Q: What does PBE+D3(BJ) give for the point defect Hf_Zr^0 (site 1 of 3) in trigonal Zr3HfSSe7 in P3m1, No. 156 (36-atom supercell)?
A: The mean outward shift of the defect site's first shell of neighbours is -0.016 Å and the largest shift of a host atom is 0.024 Å.

Task: estimate the DFT-PBE result for a neutral N vacancy (site 1 of 4) in NbMoN2 in P3m1 (32-atom cell).
Answer: mean outward shift of the defect site's first shell of neighbours 0.001 Å and largest shift of a host atom 0.068 Å

Q: What does DFT-PBE give for a neutral Sb-on-Te antisite (next to 3 Sb) in BiSb3Se3Te3 in P1 (30-atom cell)?
A: The mean outward shift of the defect site's first shell of neighbours is -0.117 Å and the largest shift of a host atom is 0.186 Å.

Task: estimate the DFT-PBEsol result for the point defect V_Al^0 in rhombohedral AlGaIn2As4 in R3m, No. 160 (32-atom supercell).
Answer: mean outward shift of the defect site's first shell of neighbours -0.257 Å and largest shift of a host atom 0.682 Å

Task: estimate the DFT-PBE result for the point defect In_As^0 in tetragonal In2PAs in P-4m2, No. 115 (32-atom supercell).
Answer: mean outward shift of the defect site's first shell of neighbours 0.117 Å and largest shift of a host atom 0.180 Å

Task: estimate the DFT-PBE result for the point defect V_Zn^0 (site 3 of 4) in monoclinic Zn4CdO5 in Cm, No. 8 (30-atom supercell).
Answer: mean outward shift of the defect site's first shell of neighbours 0.274 Å and largest shift of a host atom 0.343 Å

Task: estimate the DFT-PBE result for the point defect V_Pd^0 in trigonal PdPtSi in P31m, No. 157 (27-atom supercell).
Answer: mean outward shift of the defect site's first shell of neighbours -0.015 Å and largest shift of a host atom 0.122 Å

Q: What does DFT-r2SCAN give for the point defect V_W^0 (next to 8 W) in tetragonal W4Nb in I4/mmm, No. 139 (25-atom supercell)?
A: The mean outward shift of the defect site's first shell of neighbours is -0.036 Å and the largest shift of a host atom is 0.043 Å.

Task: estimate the DFT-PBEsol result for the point defect V_Ge^0 (site 4 of 5) in rhombohedral GeC (germanium carbide) in R3m, No. 160 (30-atom supercell).
Answer: mean outward shift of the defect site's first shell of neighbours 0.173 Å and largest shift of a host atom 0.182 Å

Task: estimate the DFT-PBEsol result for a neutral Sn vacancy in SnGeSSe in R3m (28-atom cell).
Answer: mean outward shift of the defect site's first shell of neighbours 0.066 Å and largest shift of a host atom 0.161 Å

Q: What does DFT-PBE give for the point defect As_Sb^0 in cubic In4Sb3As in P-43m, No. 215 (32-atom supercell)?
A: The mean outward shift of the defect site's first shell of neighbours is -0.138 Å and the largest shift of a host atom is 0.138 Å.

Task: estimate the PBE+D3(BJ) result for the point defect V_Te^0 in trigonal Zr2S3Te in P3m1, No. 156 (24-atom supercell).
Answer: mean outward shift of the defect site's first shell of neighbours 0.222 Å and largest shift of a host atom 0.624 Å